First-principles data

rSCAN gives trigonal Al<sub>6</sub>P<sub>5</sub>As [No. 156] (at a pressure of 1 GPa) a m<sub>e</sub>* of 0.32 m_e.
PET-OMat-S (machine-learned potential) gives trigonal Zn<sub>2</sub>SSe [No. 156] ((0001) plane strained biaxially by -1.6%) an average volume per atom of 21.4 Å3/atom.
SCAN gives hexagonal SiC [No. 194] (remark: doubtful: it includes the strain energy of another functional's geometry) a formation energy per atom of 0.51 eV atom⁻¹. As measured, SiC (3C, F-43m) has a formation enthalpy of -62.7 kJ/mol (298 K).
optB88-vdW gives Lu4Ti3O12 [R-3] (-3% biaxial strain in the (0001) plane) (remark: doubtful) a m<sub>h</sub>* (harmonic average over directions) of 1.758 m_e.
HSE06+D3(BJ) predicts that trigonal TiSiC<sub>2</sub> [No. 156] (under biaxial strain of +2% in the (0001) plane, other dimensions fixed) has a theoretical direct band gap of 2.062 eV.
DFT (PBE) gives orthorhombic Pt<sub>2</sub>Pd<sub>4</sub>GeSi<sub>2</sub> [No. 38] (+1.6% uniaxial deformation along [001], cell otherwise fixed) an avg. NN distance r<sub>NN</sub> of 2.474 Å, a min. Pt–1NN distance of 2.388 Å and a longest Pt bond length in the first coordination shell of 3.200 Å.
HSEsol gives HfZrO4 [I41/a] a theoretical direct band gap of 5.966 eV.
DFT (PBEsol) gives CdMnSe2 [Cm] an average volume per atom of 25.8 Å3/atom.
DFT-LDA predicts that GaB5N4As2 [Amm2] has an average volume per atom of 12.3 Å3/atom.
DFT (PBE) predicts that orthorhombic HFeSe<sub>2</sub> [No. 58] ((001) plane strained biaxially by +2%) has a total magnetic moment per atom of 0.26 μB/atom.
PET-MAD-S 1.6 (machine-learned potential) predicts that cubic LiRhIn<sub>2</sub> [No. 225] (remark: without LO-TO splitting) has a highest Γ-point phonon frequency of 340 1/cm.
PBEsol0 gives YScIn4N6 [Cm] a theoretical direct band gap of 3.095 eV.
PET-OMAD-S+D3(BJ) (machine-learned potential) predicts that trigonal In<sub>3</sub>GaSe<sub>4</sub> [No. 156] (+0.5% uniaxial deformation along [0001]) has an average volume per atom of 26.4 Å3/atom.
GFN1-xTB (tight binding) gives tetragonal Ga<sub>4</sub>AlP<sub>2</sub>As<sub>3</sub> [No. 119] an average volume per atom of 22.9 Å3/atom.
rev-vdW-DF2 gives trigonal Ge<sub>2</sub>Ga<sub>2</sub>S<sub>5</sub> [No. 164] a formation energy per atom of -0.51 eV atom⁻¹.
DFT (PBE) gives monoclinic Sc<sub>4</sub>GaN<sub>5</sub> [No. 12] a formation energy per atom of -1.50 eV atom⁻¹.